{"compound": "BaCaIn2Al2Te8", "space_group": "P422", "method": "GGA-PBEsol", "mean atomic volume [Å3/atom]": 33.9}